Compound	Case	Functional	Remark	Result
O dangling bond on a single Si near the SiO2/Si(111) interface (model 2)	0.7 Å into the amorphous SiO2 from interface 2	HISS	one site in one model; the same calculation in HSE06 missed its lab check	0/-1 CTL with respect to the VBM of Si 0.33 eV
H_i close to the Si(001)–HfO2 boundary	3.7 Å into the Si from interface 1, the upper (001) face of Si against HfO2, bonded to 2 Si at charge +1, bonded to 1 Si at charge -1	TASK	one site in one model; its depth differs with its charge; the same calculation in HSE06 missed its lab check	+1/-1 CTL with respect to the VBM of Si 0.68 eV
O vacancy near the interfaces of Hf0.5Zr0.5O2 over SiO2 on Si(001)	3.7 Å into the amorphous Hf0.5Zr0.5O2 from interface 3, the second interface of SiO2 with Hf0.5Zr0.5O2, at a site bonded to 2 Hf + 1 Zr	HSE06	one site in one model; a metastable level; not converged with the cell's size; a lower structure may be missing; this method missed its lab check	+2/+1 CTL with respect to the VBM of Si 0.70 eV; distance of the (+2/+1) trap level below EC of Si 0.42 eV; thermodynamic charge-state transition energy (+2/+1) measured from the valence band top of amorphous Hf0.5Zr0.5O2 3.94 eV; EC − Et (+2/+1, a-Hf0.5Zr0.5O2) 1.37 eV; thermodynamic charge-state transition energy (+2/+1) measured from the valence band top of amorphous SiO2 4.56 eV; EC − Et (+2/+1, a-SiO2) 2.91 eV
Si4O5N2/Si(001)	Si dangling bond (backed by three Si, a model of the Pb1 centre) with P in place of the Si near the interface, 1.1 Å into the Si from interface 2	r2SCAN	one site in one model; one charge is only metastable; the same calculation in HSE06 missed its lab check	+1/0 CTL with respect to the VBM of Si -1.25 eV
O vacancy near the interfaces of HfO2 over SiO2 on Si(001)	0.2 Å into the Si from interface 4, the lower (001) face of Si against SiO2, at a site bonded to 2 Si	TASK	one site in one model; one charge is only metastable; the same calculation in HSE06 missed its lab check	0/-1 CTL with respect to the VBM of Si 2.62 eV; 0/-2 CTL with respect to the VBM of Si 1.96 eV; -1/-2 CTL with respect to the VBM of Si 1.30 eV
H_i close to the Si(001)–Si3N4 boundary	4.3 Å into the amorphous Si3N4 from interface 2, bonded to 1 N at charge +1, bonded to 1 Si at charge -1	r2SCAN	one site in one model; one charge is only metastable; the same calculation in HSE06 missed its lab check	+1/0 CTL with respect to the VBM of Si 2.31 eV; 0/-1 CTL with respect to the VBM of Si -0.91 eV
near-interfacial V_O (F added) in Al2O3/Si(001)	0.2 Å into the amorphous Al2O3 from interface 1, the upper (001) face of Si against Al2O3	HISS	one site in one model; a metastable level in HSE06; the same calculation in HSE06 missed its lab check	+1/0 CTL with respect to the VBM of Si 1.22 eV; 0/-1 CTL with respect to the VBM of Si 0.72 eV